Computed values

When CaPb2Cd5O8 (space group I4/mmm) (start: HSE06) is calculated with G0W0@HSE06 with spin-orbit coupling, the G₀W₀ margin of the topological class is 1.73 eV, the signed inversion gap at the G0W0 level (negative when bands are inverted) is -1.81 eV and the lasting inversion energy from one-shot GW is -1.73 eV.
When NaGaSn (space group F-43m) (start: HSE06) is calculated with G0W0@HSE06 with spin-orbit coupling, the G₀W₀ margin of the topological class is 0.49 eV, the signed inversion gap at the G0W0 level (negative when bands are inverted) is -0.57 eV and the lasting inversion energy from one-shot GW is -0.49 eV.
We ran G0W0@HSE06 with spin-orbit coupling on Sn3Sb2Te6 (space group R-3m) (start: HSE06) and found that its G₀W₀ margin of the topological class is 0.21 eV and its signed inversion gap at the G0W0 level (negative when bands are inverted) is 0.21 eV.
When ordered YSb0.75As0.25 (space group Pm-3m) (start: HSE06) is calculated with G0W0@HSE06 with spin-orbit coupling, the G₀W₀ margin of the topological class is 0.87 eV, the signed inversion gap at the G0W0 level (negative when bands are inverted) is -0.96 eV and the lasting inversion energy from one-shot GW is -0.87 eV.
We ran G0W0@HSE06 with spin-orbit coupling on ZnSnBi2 (space group I-42d) (start: HSE06) and found that its G₀W₀ margin of the topological class is 0.03 eV.
When CdZnSnSb2Te (space group P3m1) (start: HSE06) is calculated with G0W0@HSE06 with spin-orbit coupling, the G₀W₀ margin of the topological class is 0.12 eV, the signed inversion gap at the G0W0 level (negative when bands are inverted) is -0.12 eV and the lasting inversion energy from one-shot GW is -0.12 eV.
When Bi (space group R-3m) (start: HSE06) is calculated with G0W0@HSE06 with spin-orbit coupling, the G₀W₀ margin of the topological class is 0.16 eV, the signed inversion gap at the G0W0 level (negative when bands are inverted) is -1.34 eV and the lasting inversion energy from one-shot GW is -0.16 eV.
We ran G0W0@HSE06 with spin-orbit coupling on Li2Sn3S4 (space group R-3m) (start: HSE06) and found that its G₀W₀ margin of the topological class is 0.12 eV, its signed inversion gap at the G0W0 level (negative when bands are inverted) is -1.04 eV and its lasting inversion energy from one-shot GW is -0.12 eV.
When Sr4Ca2PbSnO2 (space group Cmmm) (start: HSE06) is calculated with G0W0@HSE06 with spin-orbit coupling, the G₀W₀ margin of the topological class is 0.27 eV, the signed inversion gap at the G0W0 level (negative when bands are inverted) is -0.27 eV and the lasting inversion energy from one-shot GW is -0.27 eV.
We ran G0W0@HSE06 with spin-orbit coupling on In3SnGeSbAs2 (space group R3m) (start: HSE06) and found that its G₀W₀ margin of the topological class is 0.18 eV.
When LaSbS (space group P4/nmm) (start: HSE06) is calculated with G0W0@HSE06 with spin-orbit coupling, the G₀W₀ margin of the topological class is 0.96 eV.
When SrSn2Sb2As2 (space group R-3m) (start: HSE06) is calculated with G0W0@HSE06 with spin-orbit coupling, the G₀W₀ margin of the topological class is 0.26 eV, the signed inversion gap at the G0W0 level (negative when bands are inverted) is -0.26 eV and the lasting inversion energy from one-shot GW is -0.26 eV.